Computed values

Task: estimate the optB86b-vdW result for a (11-20) film of Pb1 Te1 (with a thickness of about 11 Å).
Answer: work function 4.4 eV

Task: estimate the MACE-MPA-0 (machine-learned potential) result for a (001) slab of scheelite LuNbO4 (I4_1/a, #88) (10.7 Å thin film).
Answer: surface energy 0.8 J/m2

Q: What does LDA give for a neutral Rb self-interstitial (Rb(i)) in rhombohedral H1 Po1 Rb3 (R-3m, #166) (calculated in a cell of 35 atoms) (remark: doubtful)?
A: The net spin moment of the cell is 0.250 μB and the largest spin moment on one atom is 0.065 μB.

Task: estimate the PET-OMat-S (machine-learned potential) result for monoclinic Au3 Bi1 In1 Sb1 (P2_1/m, #11).
Answer: volume 24 Å³/atom

Task: estimate the HISS+SOC result for a (010) slab of monoclinic ordered Cd0.25Zn0.75Te (Cm, #8) (6.5 Å thin film).
Answer: ionization energy 5.8 eV

Q: What does r²SCAN give for a neutral missing Cu atom (V(Cu)) (site 2 of 3) in tetragonal Al1 Cu4 La2 Sn3 (P-4m2, #115) (30-atom cell, chemical potentials of the pure elements)?
A: The formation energy is 0.7 eV.

Task: estimate the r2SCAN+SOC result for Al substituting for Sn in Y4SnBi2 (I-42d) (1 in 4) (remark: doubtful: it includes the strain energy of another functional's geometry).
Answer: substitution energy 1.1 eV

Task: estimate the SevenNet-l3i5 (machine-learned potential) result for a neutral missing O atom (V(O)) (next to 1 Ge, 1 Hf and 1 Sn) in orthorhombic Ge1 Hf1 O8 Sn2 (Immm, #71) (24-atom cell, chemical potentials of the pure elements).
Answer: formation energy 4.2 eV